First-principles data

BaAs2O6 [P-31m] by diffusion Monte Carlo on cohesion (with LDA's fixed nodes) -> cohesive energy by diffusion Monte Carlo 4.71 eV per atom
monoclinic NiRe2O8 (nickel(II) perrhenate) [C2/m] by r²SCAN+U+rVV10 -> largest atomic moment 1.72 μB, magnetisation 0.15 T, lead of parallel spins over the best other order 2 meV per magnetic atom
orthorhombic Cs2PbSn [Pnn2] by r²SCAN+rVV10 -> magnetic moment 0.00 μB/atom
As2O5 [I213] by r²SCAN+U -> formation energy -1.11 eV/atom [experiment: As2O5 (P212121): formation enthalpy -924.9 kJ/mol]
tetragonal ErPdPt2 [P4/mmm] by r2SCAN -> formation energy -1.09 eV/atom
tetragonal NaTl2LuF6 [I4/m] by r2SCAN -> electronic permittivity by r2SCAN 2.73
Sm2MoSiO8 [I-4] by r2SCAN (remark: 4f moments left out) -> magnetic moment 0.00 μB/atom
trigonal Ca7Fe2O10 [P-3m1] by r²SCAN+U -> density 3.63 g/cm³, energy above competing phases 37 meV/atom
hexagonal YOs3B2 [P6/mmm] by r2SCAN -> density 14.16 g/cm³, energy above competing phases 81 meV/atom, cohesive energy 7.18 eV/atom, states at Fermi level 0.47 per eV per atom
tetragonal Co3Ni2Be5 [P4/mmm], spin polarization neglected by r2SCAN -> bulk modulus 208 GPa
BaMnAs2 [Pmm2] by r2SCAN -> magnetic moment 0.00 μB/atom
orthorhombic LiH2(BH4) [Fdd2] by HSE06 -> volume 8.9 Å³/atom
orthorhombic FeIr3 [Pmm2] by r2SCAN -> magnetic moment 0.00 μB/atom
orthorhombic KCuO2 (potassium cuprate(III)) [Cmcm] by r2SCAN -> density 3.24 g/cm³, energy above competing phases -82 meV/atom, cohesive energy 3.77 eV/atom
tetragonal La2CdSb4 [P-4m2] by r2SCAN -> density 6.77 g/cm³, cohesive energy 3.66 eV/atom, states at Fermi level 0.27 per eV per atom
Ruddlesden-Popper SrLa2Al2O7 [I4/mmm] by PBE0 -> magnetic moment 0.00 μB/atom